Simulation summary

compound; symmetry; case; measured; theory; result
Sr3InO; Pm-3m; -; -; HSE03; lowest q = 0 optical phonon frequency ν_opt (minus sign if imaginary) 80.20 cm^-1
ordered Cd0.25Zn0.75WO4; P2, monoclinic; +1% equibiaxial strain in (100); -; r²SCAN; "lowest q = 0 optical phonon frequency ν_opt (minus sign if imaginary) 65.71 cm^-1; average high-frequency dielectric constant 4.768; mean long-wavelength refractive index 2.184"
Mg3Zn3Se5Te; P3m1, trigonal; -; -; PET-OMAD-S (machine-learned potential); lowest q = 0 optical phonon frequency ν_opt (minus sign if imaginary) 24.41 cm^-1
MgLaPt2P2; P-3m1, trigonal; using the MgLaNi2P2 cell parameters; -; r²SCAN; lowest q = 0 optical phonon frequency ν_opt (minus sign if imaginary) 51.24 cm^-1
o-hafnium dioxide; Pca2_1, orthorhombic; ε_[010] = -1%, uniaxial; unstrained HfO2 (monoclinic, P21/c): thermal conductivity 1.67 W/(m K) (311 K); r²SCAN; "lowest q = 0 optical phonon frequency ν_opt (minus sign if imaginary) 126.2 cm^-1; orientation-averaged phonon thermal conductivity at 300 K 11.70 W/(m K); average κL at 300 K (isotopically pure) 11.74 W/(m K)"
Pd5ZnP; P4/mmm, tetragonal; -; -; r²SCAN; lowest q = 0 optical phonon frequency ν_opt (minus sign if imaginary) 78.27 cm^-1
TaPt2; I4/mmm, tetragonal; -; -; HSE06; lowest q = 0 optical phonon frequency ν_opt (minus sign if imaginary) 113.6 cm^-1
dicobalt nitride; Pnnm, orthorhombic; under +5.4% shear between [001] and [100]; -; HSE06; lowest q = 0 optical phonon frequency ν_opt (minus sign if imaginary) 148.2 cm^-1